Relaxed structures from a DFT study of Sn on Al's site at the threading screw (c-type) dislocation in AlN (P63mc)

They can include metastable forms and reference structures, such as a clean host or a free molecule. Learned potentials proposed many of the starting structures, and made any amorphous part.

The defect in the dipole's cell (Al335N336Sn, charge +1), relaxed in r2SCAN:
672
Lattice="17.0646 -18.8737 2.4891 20.2065 18.8737 -2.4891 0 0 9.9566" pbc="T T T"
N 26.645 11.682 -1.42
N 17.38 11.669 -1.34
N 15.845 14.326 -1.342
N 20.46 11.692 -1.213
N 23.553 11.695 -1.24
N 18.911 14.404 -1.118
N 22.008 14.404 -1.061
Al 14.231 9.879 -1.023
Al 26.672 9.883 -0.873
Al 15.8 7.216 -0.824
Al 17.354 9.877 -0.77
Al 15.801 12.534 -0.84
N 20.449 17.11 -0.816
Al 25.111 7.198 -0.738
Al 20.453 9.887 -0.657
Al 23.56 9.892 -0.691
Al 25.12 12.58 -0.68
Al 17.345 4.501 -0.552
Al 18.899 7.187 -0.646
Al 22.005 7.193 -0.616
Al 18.902 12.582 -0.636
Al 22.009 12.586 -0.582
Al 20.449 4.497 -0.457
Al 23.563 4.5 -0.504
Al 17.344 15.273 -0.544
Al 20.456 15.279 -0.407
Al 18.9 1.808 -0.221
Al 22.009 1.81 -0.204
N 4.913 4.509 -0.114
N 31.135 1.836 -0.028
Al 23.52 -0.878 0.142
Al 1.798 0.887 0.074
Al 4.896 0.885 0.08
Al 35.95 0.883 0.112
N 7.979 4.616 0.093
Al 14.119 -0.924 0.202
Al 7.939 0.928 0.244
Al 32.746 0.936 0.231
N 9.334 2.075 0.17
N 32.822 4.509 0.205
N 27.955 -2.068 0.318
Al 26.557 -0.906 0.362
N 9.597 7.207 0.404
Al 15.768 -3.58 0.498
Al 6.453 3.596 0.475
N 11.068 -4.502 0.599
Al 25.074 -3.595 0.562
N 11.158 4.503 0.587
N 11.154 9.892 0.551
N 29.768 -4.509 0.695
Al 29.679 -1.448 0.716
Al 11.062 1.498 0.672
N 29.699 4.498 0.687
Al 12.667 -3.529 0.825
Al 7.978 6.348 0.807
N 12.708 7.202 0.761
Al 26.6 -6.349 0.913
Al 31.303 3.527 0.89
Al 9.446 3.771 0.879
N 28.188 7.191 0.888
N 14.258 9.894 0.878
Al 28.075 -3.766 1.02
N 31.466 -1.947 1.044
N 12.873 1.959 1.038
N 26.634 9.877 1.027
N 7.979 -4.485 1.052
N 26.609 4.495 1.144
N 14.281 4.55 1.098
N 15.816 7.206 1.077
N 17.363 9.892 1.128
N 15.813 12.584 1.056
Al 11.132 -6.284 1.178
N 9.563 -1.735 1.217
Al 11.116 6.3 1.168
N 25.078 7.192 1.157
N 20.45 9.894 1.243
N 23.54 9.898 1.209
N 25.092 12.597 1.222
Al 9.574 -8.989 1.319
Al 29.739 -6.315 1.278
N 4.902 -4.475 1.339
N 28.17 1.757 1.342
N 17.345 4.47 1.347
Al 29.78 6.283 1.286
N 18.901 7.179 1.254
N 21.992 7.185 1.285
Al 12.672 8.991 1.32
N 18.907 12.605 1.264
N 21.999 12.603 1.317
N 20.441 4.472 1.444
N 23.537 4.478 1.398
N 17.361 15.312 1.351
Al 8.018 -6.298 1.549
Al 9.566 -3.616 1.507
N 6.429 -1.774 1.521
Al 28.222 8.985 1.469
Al 14.227 11.677 1.47
N 20.454 15.305 1.491
Al 31.33 -3.676 1.584
N 34.401 -1.745 1.591
N 15.769 1.745 1.583
N 25.059 1.779 1.602
Al 28.195 3.648 1.612
Al 12.702 3.677 1.559
Al 14.235 6.339 1.576
Al 26.655 6.312 1.649
Al 15.789 8.999 1.619
N 3.349 -1.768 1.657
N 18.879 1.767 1.679
N 21.983 1.77 1.698
Al 25.103 8.99 1.72
Al 17.349 11.676 1.738
Al 26.654 11.654 1.663
Al 15.8 14.355 1.714
Al 17.333 6.292 1.815
Al 18.896 8.983 1.797
Al 22 8.991 1.835
Al 23.556 11.686 1.838
Al 6.47 -3.608 1.909
Al 15.77 3.603 1.918
Al 20.443 6.292 1.917
Al 23.549 6.3 1.871
Al 20.45 11.685 1.863
N 17.305 -0.932 1.998
N 20.428 -0.924 1.997
N 23.534 -0.927 2.047
N 1.794 0.927 1.975
N 4.899 0.932 1.986
N 35.942 0.936 2.007
Al 25.098 3.62 1.986
Al 18.896 14.38 1.958
Al 22.006 14.379 2.016
Al 3.36 -3.598 2.065
N 14.096 -0.978 2.122
N 7.944 0.942 2.109
N 32.733 1.002 2.147
Al 18.88 3.599 2.082
Al 21.989 3.603 2.104
Al 7.884 -0.886 2.217
N 26.58 -0.925 2.23
Al 32.798 -0.918 2.183
Al 10.673 -0.718 2.2
Al 14.134 0.944 2.19
N 18.866 -14.374 2.322
N 18.874 -3.61 2.269
N 21.989 -3.61 2.298
Al 4.894 -0.909 2.326
Al 35.961 -0.904 2.348
Al 29.327 0.76 2.288
Al 17.313 0.908 2.343
Al 26.511 0.907 2.315
Al 20.451 17.07 2.258
N 15.74 -14.373 2.41
N 20.432 -6.293 2.449
N 15.754 -3.619 2.393
Al 1.801 -0.907 2.36
Al 20.424 0.91 2.383
Al 23.516 0.915 2.387
N 10.974 0.999 2.434
N 6.472 3.622 2.381
N 17.314 -11.686 2.508
N 20.426 -11.677 2.482
N 18.875 -8.988 2.521
N 17.32 -6.298 2.495
N 25.101 -3.613 2.465
N 29.615 -0.962 2.497
N 23.523 -11.644 2.605
N 15.767 -9 2.63
N 21.982 -8.975 2.559
N 23.547 -6.297 2.554
N 14.198 -11.675 2.686
N 25.102 -8.99 2.744
N 14.208 -6.339 2.691
N 12.638 -3.682 2.73
Al 15.741 -1.769 2.732
Al 18.867 -1.781 2.676
Al 21.973 -1.781 2.703
Al 3.352 1.784 2.663
N 9.551 3.697 2.738
N 8.023 6.328 2.707
Al 20.42 -15.294 2.846
N 26.652 -6.309 2.814
Al 25.055 -1.782 2.844
Al 6.434 1.786 2.768
Al 34.398 1.78 2.76
N 31.285 3.696 2.789
Al 17.316 -15.292 2.861
N 12.641 -8.992 2.884
Al 20.426 -4.478 2.926
N 28.183 -3.642 2.9
Al 14.209 -15.29 3.029
Al 18.876 -12.596 3.026
N 11.071 -11.68 2.992
Al 17.327 -4.479 2.973
Al 23.525 -4.483 3.024
Al 9.49 1.851 3.041
Al 4.907 4.486 2.961
Al 15.774 -12.593 3.126
Al 21.97 -12.587 3.077
Al 17.333 -9.897 3.142
Al 20.426 -9.887 3.109
Al 18.88 -7.184 3.075
Al 21.974 -7.177 3.109
N 11.084 -6.302 3.079
Al 28.152 -1.793 3.139
N 11.157 6.278 3.068
Al 23.513 -9.87 3.228
N 9.533 -8.99 3.217
Al 15.79 -7.204 3.194
N 29.777 -6.281 3.179
Al 14.242 -4.538 3.178
Al 7.975 4.522 3.224
Al 32.897 4.548 3.236
N 29.734 6.3 3.19
N 12.708 8.973 3.221
Al 14.23 -9.887 3.322
Al 25.069 -7.196 3.294
Al 26.593 -4.512 3.327
Al 12.727 -1.959 3.317
Al 12.67 -12.58 3.371
N 7.957 -6.329 3.449
N 9.424 -3.723 3.377
Al 31.395 1.979 3.367
N 28.191 8.991 3.369
N 14.265 11.672 3.369
Al 26.631 -9.88 3.481
Al 12.679 -7.201 3.476
N 31.328 -3.564 3.487
N 12.669 3.522 3.456
N 28.061 3.741 3.476
N 14.249 6.271 3.471
N 26.603 6.341 3.549
Al 9.563 7.19 3.474
N 15.81 8.974 3.517
Al 11.122 -9.894 3.622
Al 28.184 -7.192 3.597
N 25.079 9.001 3.62
Al 11.121 9.881 3.631
N 17.375 11.67 3.634
N 26.635 11.672 3.564
N 15.851 14.356 3.598
Al 11.101 -4.512 3.664
Al 11.072 4.494 3.685
N 17.349 6.266 3.713
N 18.909 8.972 3.696
N 21.997 8.985 3.736
N 23.549 11.702 3.738
Al 9.568 -7.206 3.835
Al 29.722 -4.504 3.771
N 6.429 -3.575 3.819
N 10.965 -1.373 3.798
N 15.786 3.561 3.808
Al 29.751 4.514 3.753
N 20.445 6.271 3.817
N 23.534 6.281 3.773
N 20.459 11.691 3.764
N 29.608 1.415 3.888
N 25.071 3.581 3.896
Al 12.662 7.186 3.851
N 18.915 14.397 3.86
N 22.01 14.406 3.917
N 3.341 -3.571 3.965
N 18.886 3.571 3.98
N 21.982 3.572 4.003
Al 28.215 7.209 3.955
Al 14.227 9.875 3.958
N 7.905 -0.867 4.064
N 32.835 -0.846 4.099
N 14.125 0.864 4.105
Al 26.662 9.881 4.11
Al 15.802 12.55 4.126
Al 7.968 -4.593 4.167
Al 9.287 -2.054 4.201
N 4.881 -0.875 4.226
N 35.965 -0.87 4.243
N 17.31 0.875 4.235
N 26.532 0.87 4.167
Al 14.196 4.483 4.152
Al 15.776 7.185 4.154
Al 25.085 7.229 4.242
Al 17.344 9.872 4.205
N 20.466 17.107 4.159
Al 31.302 -1.85 4.254
N 1.796 -0.876 4.259
N 20.427 0.88 4.282
N 23.516 0.879 4.287
Al 12.455 1.761 4.259
Al 27.907 2.071 4.287
Al 26.599 4.61 4.259
Al 18.885 7.184 4.33
Al 20.447 9.887 4.321
Al 23.55 9.902 4.288
Al 18.902 12.577 4.343
Al 25.118 12.585 4.299
Al 4.902 -4.501 4.417
Al 17.312 4.491 4.423
Al 21.991 7.197 4.363
Al 22.007 12.588 4.397
Al 17.355 15.264 4.438
Al 20.429 4.497 4.521
Al 23.531 4.51 4.476
N 15.809 -1.824 4.628
N 18.899 -1.81 4.575
N 22.014 -1.808 4.604
Al 34.39 -1.801 4.63
N 3.382 1.811 4.564
Al 15.706 1.8 4.603
Al 20.461 15.277 4.57
N 20.425 -15.26 4.746
Al 3.349 -1.806 4.741
Al 6.433 -1.807 4.657
N 25.154 -1.81 4.748
N 6.519 1.81 4.669
Al 18.859 1.806 4.749
Al 25.05 1.826 4.737
N 34.469 1.838 4.653
N 17.311 -15.258 4.76
N 20.447 -4.496 4.827
Al 21.969 1.812 4.781
N 14.194 -15.247 4.922
N 18.878 -12.576 4.926
N 17.336 -4.505 4.872
N 23.57 -4.496 4.928
N 9.702 1.856 4.898
N 4.94 4.5 4.864
N 15.762 -12.57 5.026
N 21.986 -12.569 4.978
N 17.331 -9.893 5.042
N 20.438 -9.881 5.01
N 18.887 -7.192 4.976
N 21.998 -7.184 5.01
N 23.544 -9.873 5.127
N 15.791 -7.225 5.093
N 14.269 -4.614 5.073
N 28.375 -1.788 5.119
Al 17.348 -0.883 5.071
Al 20.443 -0.882 5.075
Al 23.551 -0.875 5.13
Al 1.826 0.887 5.053
Al 4.937 0.882 5.07
Al 36.01 0.889 5.082
N 8.059 4.515 5.115
N 32.934 4.643 5.132
Al 17.312 -17.087 5.161
N 14.212 -9.873 5.22
N 25.11 -7.198 5.191
N 26.679 -4.509 5.216
N 12.913 -2.074 5.15
Al 14.307 -0.927 5.227
Al 8.13 0.922 5.174
N 31.608 2.126 5.185
N 12.652 -12.529 5.26
Al 18.89 -3.577 5.348
Al 26.687 -0.863 5.271
Al 32.98 0.957 5.269
Al 18.875 -14.393 5.399
N 26.667 -9.887 5.379
N 12.65 -7.204 5.378
Al 21.991 -3.578 5.375
N 9.611 7.193 5.372
Al 15.777 -14.389 5.49
N 11.09 -9.887 5.523
N 28.23 -7.201 5.496
Al 20.435 -6.276 5.527
Al 15.793 -3.595 5.459
Al 6.479 3.579 5.47
N 11.156 9.879 5.529
Al 17.335 -11.694 5.586
Al 20.427 -11.687 5.56
Al 18.885 -8.984 5.598
Al 21.976 -8.976 5.639
Al 17.342 -6.285 5.57
Al 23.535 -6.28 5.635
N 11.089 -4.501 5.564
Al 25.089 -3.58 5.561
Al 11.183 -1.5 5.65
N 11.179 4.498 5.578
Al 23.513 -11.671 5.693
Al 15.798 -8.999 5.71
N 9.538 -7.199 5.736
N 29.803 -4.512 5.665
Al 29.858 1.71 5.7
N 29.745 4.473 5.659
N 12.705 7.187 5.747
Al 14.239 -11.668 5.758
Al 25.079 -8.991 5.822
Al 14.269 -6.347 5.784
Al 9.58 3.525 5.802
Al 8.018 6.291 5.778
Al 26.633 -6.305 5.886
Al 12.8 -3.771 5.859
Al 28.19 -3.596 5.922
Al 31.496 3.805 5.937
N 28.19 7.202 5.857
N 14.26 9.877 5.856
Al 12.68 -8.992 5.961
N 9.373 -1.959 6.014
N 14.268 4.482 6.034
N 15.81 7.183 6.05
N 26.645 9.9 6.01
N 15.842 12.54 6.024
Al 11.127 -11.676 6.079
Al 11.13 -6.3 6.143
N 7.966 -4.55 6.072
N 27.991 1.993 6.094
N 25.074 7.218 6.142
N 17.368 9.871 6.104
N 31.406 -1.836 6.161
N 12.683 1.733 6.2
N 26.595 4.572 6.163
Al 11.114 6.279 6.158
N 18.903 7.174 6.231
N 20.453 9.892 6.222
N 23.542 9.908 6.188
N 18.916 12.596 6.244
N 25.104 12.609 6.198
Al 9.575 -8.989 6.294
Al 29.737 -6.306 6.267
N 4.901 -4.468 6.317
N 17.345 4.473 6.326
Al 29.782 6.297 6.251
N 21.993 7.186 6.264
Al 12.674 8.979 6.299
N 22.006 12.606 6.297
N 17.377 15.297 6.343
N 20.445 4.471 6.422
N 23.537 4.478 6.375
Al 28.231 8.998 6.447
Al 14.239 11.66 6.44
Al 9.544 -3.678 6.535
Al 31.33 -3.691 6.55
N 34.443 -1.772 6.533
N 15.817 1.773 6.507
Al 12.68 3.613 6.489
Al 14.23 6.294 6.53
N 20.468 15.305 6.469
Al 8.011 -6.338 6.551
N 3.366 -1.764 6.642
N 6.477 -1.744 6.553
N 25.107 1.758 6.632
Al 28.159 3.704 6.635
Al 15.789 8.981 6.592
Al 26.678 11.689 6.641
Sn 29.714 -0.869 6.715
N 18.897 1.769 6.651
N 22.001 1.768 6.682
Al 26.652 6.359 6.652
Al 25.107 9.012 6.704
Al 17.364 11.651 6.717
Al 15.844 14.286 6.713
Al 17.336 6.291 6.793
Al 23.552 6.303 6.849
Al 18.902 8.976 6.776
Al 22.005 8.992 6.813
Al 20.459 11.683 6.842
Al 23.566 11.696 6.816
Al 6.476 -3.602 6.889
Al 15.777 3.606 6.895
Al 20.446 6.29 6.896
Al 18.914 14.373 6.938
Al 3.365 -3.595 7.048
N 17.349 -0.931 6.976
N 20.455 -0.923 6.976
N 23.578 -0.927 7.024
N 1.822 0.928 6.954
N 4.944 0.933 6.965
N 35.991 0.934 6.986
Al 25.103 3.622 6.967
Al 22.019 14.382 6.994
N 17.338 -17.056 7.06
N 14.302 -0.942 7.093
N 32.952 0.938 7.123
N 8.153 0.979 7.094
Al 18.886 3.6 7.057
Al 21.995 3.602 7.086
N 18.89 -3.61 7.249
Al 8.11 -0.944 7.163
N 26.779 -0.947 7.187
Al 32.969 -0.886 7.222
Al 11.575 0.713 7.182
Al 14.363 0.884 7.202
Al 20.471 17.07 7.239
N 18.886 -14.372 7.3
N 22.003 -3.61 7.275
Al 1.818 -0.906 7.34
Al 4.932 -0.907 7.31
Al 35.99 -0.907 7.326
Al 17.352 0.91 7.317
Al 26.735 0.992 7.266
N 15.779 -14.357 7.388
N 20.44 -6.295 7.427
N 15.777 -3.621 7.365
N 11.271 -1.003 7.414
Al 20.444 0.911 7.362
Al 23.555 0.916 7.371
N 29.927 1.003 7.383
N 6.494 3.619 7.365
N 17.33 -11.679 7.486
N 20.44 -11.681 7.461
N 18.883 -8.988 7.499
N 21.992 -8.984 7.538
N 17.331 -6.299 7.471
N 23.553 -6.297 7.535
N 25.119 -3.609 7.454
N 23.548 -11.677 7.589
N 15.779 -8.986 7.61
Al 3.379 1.784 7.639
N 14.232 -11.632 7.658
N 25.104 -9.004 7.719
N 14.225 -6.325 7.685
N 12.696 -3.698 7.718
Al 18.895 -1.781 7.658
Al 22 -1.781 7.68
Al 6.506 1.769 7.703
N 9.609 3.68 7.707
N 8.036 6.336 7.67
Al 17.34 -15.289 7.841
Al 20.44 -15.295 7.824
N 26.654 -6.344 7.776
N 28.21 -3.703 7.812
Al 15.813 -1.786 7.754
Al 25.122 -1.76 7.789
Al 34.463 1.787 7.778
N 31.346 3.665 7.791
N 12.646 -8.981 7.862
Al 17.341 -4.483 7.948
Al 20.437 -4.479 7.905
Al 4.919 4.478 7.943
Al 14.251 -15.264 7.987
Al 18.887 -12.594 8.005
N 11.089 -11.667 7.983
N 11.089 -6.277 8.044
Al 23.534 -4.479 8.008
Al 12.756 -1.853 8.024
Al 15.79 -12.579 8.101
Al 21.982 -12.597 8.059
Al 17.341 -9.892 8.122
Al 20.433 -9.89 8.088
Al 18.887 -7.185 8.054
Al 21.98 -7.182 8.087
Al 31.406 1.8 8.06
N 11.162 6.298 8.059
N 29.739 6.267 8.149
Al 23.524 -9.892 8.205
N 9.539 -8.97 8.196
Al 15.803 -7.195 8.182
N 29.778 -6.308 8.168
Al 14.271 -4.522 8.205
Al 8.004 4.535 8.154
N 12.711 8.983 8.198
Al 14.245 -9.862 8.303
Al 25.069 -7.212 8.267
Al 26.604 -4.558 8.265
Al 9.521 1.957 8.293
Al 32.921 4.514 8.274
N 28.197 8.976 8.347
N 14.267 11.67 8.341
Al 12.723 -12.509 8.361
Al 12.683 -7.188 8.45
N 7.997 -6.271 8.446
N 31.426 -3.729 8.418
N 9.576 -3.523 8.432
N 12.823 3.721 8.358
N 14.29 6.326 8.431
Al 26.632 -9.896 8.457
Al 28.089 -2.016 8.467
N 28.207 3.525 8.527
N 26.646 6.281 8.546
Al 9.565 7.193 8.458
N 15.821 8.992 8.493
Al 11.126 -9.877 8.603
Al 28.184 -7.208 8.581
Al 11.145 4.508 8.644
N 25.094 8.985 8.601
Al 11.12 9.876 8.608
Al 11.173 -4.495 8.662
Al 29.761 -4.526 8.747
N 29.833 -1.375 8.734
Al 29.82 4.486 8.749
N 17.363 6.276 8.695
N 23.548 6.273 8.748
N 18.916 8.973 8.677
N 22.004 8.982 8.714
Al 9.585 -7.186 8.826
N 6.46 -3.56 8.78
N 11.283 1.371 8.778
N 15.82 3.574 8.805
N 20.457 6.271 8.796
Al 12.679 7.2 8.817
N 3.36 -3.569 8.946
N 25.1 3.568 8.857
Al 28.234 7.19 8.946
N 14.345 0.866 9.049
N 18.909 3.571 8.957
N 22.004 3.572 8.984
Al 8.049 -4.484 9.126
N 8.119 -0.863 9.077
N 32.946 -0.871 9.069
Al 31.528 -2.021 9.167
Al 9.786 -1.763 9.233
N 1.816 -0.877 9.239
N 4.935 -0.874 9.202
N 35.989 -0.874 9.224
N 17.369 0.876 9.216
N 26.751 0.877 9.18
Al 12.96 2.052 9.183
Al 26.678 4.502 9.22
Al 14.279 4.59 9.151
N 20.458 0.88 9.26
N 23.573 0.878 9.263
Al 4.932 -4.489 9.393
Al 28.38 1.805 9.385
N 3.349 1.813 9.538
Al 6.537 -1.799 9.573
N 18.872 -1.808 9.558
N 21.988 -1.809 9.578
Al 34.435 -1.806 9.649
N 6.439 1.826 9.599
Al 15.815 1.807 9.644
N 17.325 -15.258 9.742
N 20.439 -15.26 9.724
Al 3.382 -1.803 9.712
N 15.732 -1.809 9.655
N 25.083 -1.816 9.685
Al 25.155 1.814 9.656
N 34.355 1.811 9.681
N 20.433 -4.495 9.805
N 14.215 -15.251 9.892
N 18.879 -12.574 9.905
N 17.311 -4.497 9.851
N 23.547 -4.504 9.906
N 12.55 -1.858 9.881
N 15.766 -12.567 10.002
N 21.99 -12.575 9.958
N 17.323 -9.884 10.022
N 20.433 -9.882 9.988
N 18.876 -7.188 9.955
N 21.988 -7.187 9.987
Al 17.338 -17.088 10.144
N 23.537 -9.881 10.102
N 15.765 -7.196 10.079
N 14.19 -4.516 10.096
Al 17.312 -0.881 10.06
Al 20.426 -0.883 10.053
N 14.207 -9.873 10.202
N 25.087 -7.227 10.166
N 26.615 -4.606 10.163
N 12.664 -12.554 10.26
N 12.635 -7.197 10.348
Al 18.874 -3.577 10.326
Al 18.884 -14.392 10.378
N 26.663 -9.889 10.358
Al 21.977 -3.578 10.354
Al 15.784 -14.385 10.464
Al 20.429 -11.688 10.538
N 11.089 -9.891 10.5
N 28.218 -7.21 10.482
Al 20.427 -6.276 10.505
Al 17.334 -11.689 10.564
Al 18.88 -8.982 10.577
Al 21.973 -8.978 10.615
Al 17.329 -6.277 10.553
Al 23.524 -6.287 10.609
Al 14.243 -11.671 10.747
Al 23.517 -11.676 10.662
Al 15.787 -8.984 10.691
N 9.541 -7.194 10.723
Al 25.069 -9.005 10.8
Al 14.228 -6.294 10.757
Al 12.676 -8.985 10.94
Al 11.126 -11.685 11.051
N 17.295 -17.062 12.045
